Calculated properties

With r2SCAN + Landauer transport, we obtain for the hcp Ru(0001) / 7 N atoms per nm² / hcp Ru(0001) junction (listed from the bottom up, close-packed rows parallel) (remark: this method missed its lab check on sharp joins of pure metals; an idealized interface) a specific resistance of 0.572 fΩ m², an electron reflection coefficient R (mean) of 49.3 % and a Landauer G/A of 0.8610 ×10¹⁵ S/m².
With r²SCAN, we obtain for an O atom (bonded to 1 In, 1 Ga and 1 Zn; 3.58 Å from the defect) at interstitial H (charge +1; as a hydroxyl; nearest metals In at 2.6 Å, In at 2.6 Å, Ga at 2.8 Å, Zn at 3.4 Å and In at 3.5 Å) in reduced-density amorphous InGaZnO4 (ρ = 4.75 g cm⁻³) (remark: such values missed their lab check; a learned potential made the glass) a nuclear quadrupole coupling constant C_Q of ¹⁷O of 5.83 MHz and a quadrupole asymmetry parameter η of 0.12.
With r²SCAN, we obtain for Li2MgIn in Fm-3m (remark: not checked against measurements) an EPC constant λ of 0.382, a transport electron-phonon coupling constant λtr of 0.363 and an ω_log of 14.8 meV.
Calculations on silicon-site germanium neighboring a fluorine interstitial in alpha-quartz SiO2 in P3_221, trigonal (charge 0, spin 1/2, about C1 symmetry, nucleus: O with 2 Si at 1.61 Å, 2.75 Å from the atom with the most spin) with DD-PBE0 on HSE06 geometries (remark: HSE06, which gave the structure, may spread the hole too far) yield an isotropic ¹⁷O hyperfine constant A_iso of -6.46 MHz, an axial component of the ¹⁷O hyperfine tensor, (A∥ − A_iso)/2 of -2.44 MHz, a CQ(¹⁷O) of -5.68 MHz and a site spin magnetisation (Voronoi-cell integration) of 0.011 electrons.
With ωB97M-V without VV10//ωB97X-D3(BJ), we obtain for gaseous SiF2Br2 (name: dibromodifluorosilane) a dipole moment μ of 0.87 D and an orientationally averaged static electronic polarizability of 9.51 Å³.
Calculations on the reaction MoCp2H2 → C10H11Mo* + H* (by C-H scission; MoCp2H2 = bis(cyclopentadienyl)dihydridomolybdenum) at a full inhibitor layer of (dimethylamino)trimethylsilane (bound by SiMe3(NMe2) → SiC5H14N* + ½ H2; 2.0 per nm²) on clean W(110) (in-plane cell area 1.48 nm²) with r2SCAN+rVV10 (remark: not checked against measurements; other bonds change too; the inhibitors move aside, over an unknown barrier; the top may be a constrained point on the way into the layer) yield an apparent activation energy relative to the separated reactants of 1.41 eV.
With ωB97X-D3(BJ), we obtain for gaseous InH(OH)⁻ (singlet, anion of: hydrido(hydroxo)indium) a zero-point energy correction of 0.442 eV.
Calculations on a surface Ru atom (bonded to H, 6 Al and 4 Ru, and to C of the adsorbate; 0.1 Å above the adsorbate-free surface's top heavy atom; one of 2 alike) beside intact adsorbed MgCp2 on clean (110) surface of RuAl (coverage 1.00 × 10¹⁴ cm⁻²) with r2SCAN ΔSCF on r2SCAN+rVV10 geometries (remark: its lab check passed, but had no case like this; partly dissociated, with a bond stretched by over 18%; at best metastable, as a reacted form is lower) yield an EB(Ru 3d5/2) − EB(substrate Ru 3d5/2) of 0.03 eV, a Ru 3d5/2 core-level shift excluding final-state screening, relative to the same line of the substrate of 0.09 eV and a screening component of the substrate-referenced ruthenium 3d5/2 binding-energy shift of -0.06 eV.
With RPBE on rescaled PBEsol geometries, we obtain for the solute Ru on the (110) surface of Mo in Im-3m (unreconstructed, with the step along [1-11], on the vicinal (5 4 -1) surface with terraces 11.5 Å wide, one Ru per 8.1 Å of step, with Ru attached to the step as an adatom) a local magnetic moment on Ru of 0.0 μ_B.
With LAK, we obtain for fcc PdH (geometry optimized at the r²SCAN level) (remark: the lattice has imaginary phonons at 295 K in one or more functionals) a Fermi velocity averaged over the Fermi surface of 8.42 ×10⁵ m/s.
With transition-state theory on HSE06-D3(BJ)//r2SCAN+rVV10, we obtain for the reaction CH3* + H* → CH4(g) (recombinative desorption) at the two atoms of the upper terrace's last dimer (Ge-CH3 and Ge-H) on rebonded SB step model of otherwise clean Si(001)-(2 × 1) (in-plane supercell area 4.73 nm²) (remark: r2SCAN+rVV10 missed its lab check on barriers; a higher saddle may lie on the way; other bonds change too; the steps were kept buckled, though a level form with spins is lower in some methods; the surface rearranged as it relaxed) a log10 of the rate coefficient for crossing the barrier, in s⁻¹, at 400 °C of -2.7, a log10 of the rate coefficient for crossing the barrier, in s⁻¹, at 600 °C of 1.0, a log10 of the rate coefficient for crossing the barrier, in s⁻¹, at 800 °C of 3.4 and a log10 of the rate coefficient for crossing the barrier, in s⁻¹, at 1000 °C of 5.0.
Calculations on an isolated neutral Mg–Ag atom pair (lowest electronic state found, classical scattering, repulsive part of the potential, vs. center-of-mass energy) with scalar-relativistic LDA (remark: not checked against measurements) yield a transport cross-section σtr at E = 100 eV of 3.59 Å², a transport cross-section σtr at E = 300 eV of 2.16 Å², a transport cross-section σtr at E = 1000 eV of 1.07 Å² and a transport cross-section σtr at E = 3000 eV of 0.508 Å².
Calculations on the reaction Ni(CH2CHCH2)(Cp)* + H* → Ni(Cp)* + CH3CHCH2* on Ni(111) with rev-vdW-DF2 (remark: this method puts whole depositions too far uphill) yield a ΔE of reaction with adsorbates at infinite separation of -1.27 eV.
Calculations on the splitting of SiCl3OCH3* into CH3O* and SiCl3* on the NbSi2(10-12) surface with silicon as the outermost layer with harmonic transition-state theory on RPBE//rev-vdW-DF2 (remark: DFT didn't follow the whole path; the reactant is unbound in this method, so this means little) yield a log₁₀ of the forward rate constant kf (s⁻¹) at 200 °C of 2.3, a log₁₀ of the forward rate constant kf (s⁻¹) at 300 °C of 3.8 and a log₁₀ of the forward rate constant kf (s⁻¹) at 400 °C of 4.9.
Calculations on C on O's site in monoclinic HfO2 in P21/c (threefold O site, charge +4, C relaxed off the site, like an interstitial beside a vacancy, no free-carrier scattering, 1e20 defects/cm³, axes a < b < c) with PBEsol (partly with r2SCAN force constants) + T-matrix and Boltzmann transport (remark: the same calculation in r2SCAN missed its lab check on dopants that give free carriers; the defect's scattering is probably a little low; the host's anharmonic force constants fit less well than usual) yield a κL along a at 300 K of 8.83 W/(m K), a lattice thermal conductivity along the b axis at 300 K of 9.86 W/(m K) and a phonon thermal conductivity normal to the (001) plane at 300 K of 7.89 W/(m K).
With r²SCAN, we obtain for 1/2[1-10](110) slip in TaC in Fm-3m, cubic (ε⊥ = −3% (tension positive), energies as enthalpies at the resulting constant normal stress) a magnitude of the slip vector of 3.155 angstrom.
With ωB97M-V//ωB97X-D3(BJ), we obtain for the gas-phase dissociation HSCH2CH2SH⁻ (in loosely held pieces) → CH2CH2SH⁻ (as loosely held pieces) + SH (parent molecule: 1,2-ethanedithiol) (remark: not checked against measurements; the ion is at best metastable) a 0 K dissociation energy of 0.81 eV.
Calculations on an O atom (neighbours Ga at 1.82 Å (which has 4 O), Zn at 1.94 Å (4 O), Zn at 2.08 Å (5 O)) in In-Ga-Zn oxide (amorphous, 1:1:4 metal atomic ratio) (quenched structure 1, no defects, broadening of 1 eV, energy axis shifted so the ZnO peak matches experiment) with LAK with a full core hole on r2SCAN geometries (remark: not checked against measurements; a learned potential made the glass) yield an oxygen K-edge photoabsorption cross section at peak 1 of 2 of 1.24 Mb and an O K-edge absorption cross section at the 2nd of 2 peaks of 0.45 Mb.
With HSE06 on r2SCAN geometries, we obtain for an In atom (neighbours O at 2.02, 2.09 and 2.16 Å; nearest metal In at 3.21 Å; 1.88 Å from the defect) with the most spin in its sphere at an O vacancy (charge +1; the missing O was bonded to 3 In; nearest metals In at 1.9 Å, In at 2.1 Å, In at 2.3 Å, In at 3.4 Å and In at 3.4 Å) in In-Ga-O in the amorphous phase (In:Ga at. ratio 2:1) (remark: not checked against measurements; a learned potential made the glass; this method's Ga and In couplings were 30 to 70% too small in two measured radicals; the isotropic part lacks core polarization; this form is never the stable one in HSE06) an a_iso(¹¹⁵In) of 3099 MHz, a smallest-magnitude principal value of the ¹¹⁵In hyperfine tensor of 3012 MHz, an intermediate-magnitude principal value of the ¹¹⁵In hyperfine tensor of 3016 MHz and a largest-magnitude principal value of the ¹¹⁵In hyperfine tensor of 3268 MHz.
Calculations on the band of the rock of SiH2 bonded to Ge and Si (mixed with the rock of SiH3 bonded to Si; one mode per cell) at the reacting site after the step Si2H6(g) → Si2H5* + H* (at two bonded surface atoms (bare Ge and bare Ge)) on otherwise H-covered Si(110) (1.3 nm² cell) with r2SCAN+rVV10 (remark: the product may have lower forms; less sure, as it couples to atoms that were held) yield a harmonic frequency ω of 326 cm^-1 and a harmonic vibrational frequency upon H-to-D isotopic substitution of 238 cm^-1.
Calculations on wurtzite ZnO with Li on 8.33% of the cation sites and In on 8.33% of the cation sites (stress-free, one quasi-random Zn40Li4In4O48 cell, uniform polarization reversal through the layered hexagonal structure) with PBEsol (remark: not checked against measurements) yield a polarization reversal barrier of 78.7 meV per formula unit, a ΔE(reversed − initial), same dopant site occupancy of 0.8 meV per formula unit and a spontaneous polarisation along c, taken as half the switched charge of 79.9 μC/cm².
With r2SCAN-D4//ωB97X-D3(BJ), we obtain for the gas-phase dissociative ionization e⁻ + RhCp(CO)(NCMe) → RhCp(CO)⁺ + MeCN + 2 e⁻ (NCMe: acetonitrile) (remark: not checked against measurements) a thermochemical reaction threshold ΔE(0 K) of 8.32 eV.
With r2SCAN+rVV10, we obtain for wurtzite GaN with 16.7% Zn and 16.7% Ti on the cation sublattice (zero stress, one Ga32Zn8Ti8N48 special quasirandom structure (SQS), single-domain) (remark: not checked against measurements) an e33 of 0.97 C/m2, an e31 of -0.42 C/m2, an e15 of -0.23 C/m2 and an effective piezoelectric stress coefficient e31,f of a clamped film of -0.76 C/m2.
Calculations on the aqueous-phase hydrolysis of the In-Sb linkage by H3O⁺ in the In(OH)2(H2O)-SbH2 cluster representing InSb (3 extra explicit H2O, [etchant] = 1 M, hydrolysis pathway) with r2SCAN-D4/SMD//B3LYP-D4 (remark: this method missed its lab check; the change with temperature is unreliable; the metal has fewer neighbors than in many solids, so may react far more easily than its film; the metal may hold too few waters; ωB97M-V's barriers on metals are below measured ones) yield a log10(k_Eyring/s⁻¹) per bond at 80 °C with 1 mol/L etchant of -4.3 and a log10(k_Eyring/s⁻¹) per bond at 160 °C with 1 mol/L etchant of -1.0.